{"compound": "wurtzite GaN co-doped with Ca (16.7% of cation sites) and Hf (16.7% of cation sites)", "system": "(0001) film at 0% biaxial strain, one quasi-random Ga32Ca8Hf8N48 cell", "method": "LDA", "remark": "not checked against measurements", "lattice parameter c [Å]": 5.237}